GAM predicts that Pb2Cd2S3Te (Cm) has an electron band mass of 0.28 m_e.
MACE-MPA-0 (machine-learned potential) predicts that Ti₂V₂C₃ (titanium vanadium carbide) (C2/m, No. 12) has a ΔE_f of -0.77 eV per atom.
r²SCAN+D3(BJ) predicts that an As_Te center (next to 3 Cd and 1 Hg) in Cd₅HgSe₄Te₂ (Cm, No. 8) (1 out of 6) has a substitutional energy of 1.37 eV.
HISS gives CuMn₄GaSe₈ (copper manganese gallium selenide) (I4̄m2, No. 119) a maximum spin magnetic moment on a single atom of 4.232 μ_B.
HSE03 predicts that a Zn_Ga center in BiGaO₃ (bismuth gallium oxide) (P2₁/c, No. 14) (1 out of 8) has a theoretical max. energy gap near E_F of 2.997 eV, a theoretical HOMO-LUMO energy gap ΔE_HL of 1.060 eV, a M_tot per cell of 1 μ_B and a maximum spin magnetic moment on a single atom of 0.216 μ_B.
SevenNet-l3i5 (machine-learned potential) gives a (100)-oriented surface of Hf-Zr-Ga compound HfZr₂Ga₂ (P4/mbm, No. 127) (10.8 Å thick) an E_surf of 1.59 J/m².
AM05 predicts that Sc₈Te₇Se₅ (Pm, No. 6) (remark: doubtful: it includes the strain energy of another functional's geometry) has a ΔE_f of -1.35 eV per atom.
HSE06 gives a Cu_Ge center in 2H-Ge (1 out of 48) a substitutional energy of 1.96 eV.
r²SCAN+rVV10 gives a Ga_Sn center (site 2 of 2) in Ca₉Sn₃O₂ (calcium tin oxide) (P3̄m1, No. 164) (1 out of 6) a M_tot per cell of 1 μ_B and a maximum spin magnetic moment on a single atom of 0.107 μ_B.
PBEsol+SOC gives a Cu_Zn center in Mg₂ZnSSe₂ (Cmc2₁, No. 36) (1 out of 8) a M_tot per cell of 0.974 μ_B, a maximum spin magnetic moment on a single atom of 0.308 μ_B and a maximum absolute site-resolved orbital moment m_orb of 0.014 μ_B.
r2SCAN gives a (100)-oriented surface of HfTi₂O (hafnium titanium oxide) (Cmmm, No. 65) (4.6 Å thick) an average nearest-neighbor distance of 2.136 Å, a vertical distance between the film's topmost and bottommost nuclei of 2.660 Å and a shortest interatomic distance of 2.070 Å.
PET-OMAD-S (machine-learned potential) predicts that a Pb_Sb center in A15 V₃Sb (Pm3̄n, No. 223) (1 out of 8) has a substitutional energy of 1.89 eV.
SevenNet-0 (machine-learned potential) gives a S_O center in ilmenite LiNbO₃ (1 out of 24) a substitutional energy of 2.92 eV.
r2SCAN predicts that a Sc_Cu× center (site 1 of 2) in Y-Sc-Cu compound Y₅ScCu₄ (P4/mmm, No. 123) (40-site supercell) has a near-Fermi-level density of states (DOS, window half-width ≈ 0.4 eV) of 0.946 states/eV per atom.
LDA gives a (100)-oriented surface of Au-Cu-Zn compound AuCu₂Zn (I4/mmm, No. 139) (7.5 Å thick) (remark: doubtful: it includes the strain energy of another functional's geometry) an E_surf of 1.78 J/m².
HISS+SOC gives a (0001)-oriented surface of Rh-Pd compound Rh₂Pd (P3̄m1, No. 164) (6.6 Å thick) a WF of 4.76 eV.
PBEsol predicts that the Hg₂SSe(110) surface (I4̄2d, No. 122) (6.4 Å thick) has an electron affinity of 4.62 eV.
HSE06 gives a Ba_Sc center in rock-salt ScS (Fm3̄m, No. 225) (1 out of 16) a near-Fermi-level density of states (DOS, window half-width ≈ 0.4 eV) of 0.436 states/eV per atom.
HSE06 predicts that NbW₂S₄Te₂ (Cm, No. 8) (remark: doubtful: it includes the strain energy of another functional's geometry) has a ΔE_f of -0.71 eV per atom.
PBEsol gives the Ba-Ca-Au compound BaCa₂Au₂ (Cmc2₁, No. 36) a near-Fermi-level density of states (DOS, window half-width ≈ 0.4 eV) of 0.722 states/eV per atom.
r2SCAN predicts that a neutral H interstitial in Ba3Pd4Au4 (I-42m) (33-atom cell, from the pure elements) has a defect formation enthalpy ΔH_f of -0.03 eV.
BEEF-vdW predicts that Sn substituting for P (site 3 of 5) in In6Al2P5As3 (P1) (1 in 10) (remark: doubtful) has a M_tot per cell of 0.316 μ_B and a maximum spin magnetic moment on a single atom of 0.052 μ_B.
r2SCAN gives a (101̄0)-oriented surface of Sr-Ni-Cu compound SrNiCu₂ (R3̄m, No. 166) (5.9 Å thick) an E_surf of 1.40 J/m².
MS-B86bl predicts that a (0001)-oriented surface of Mn₃N₂ (manganese nitride) (R3̄c, No. 167) (6.8 Å thick) has a WF of 4.81 eV.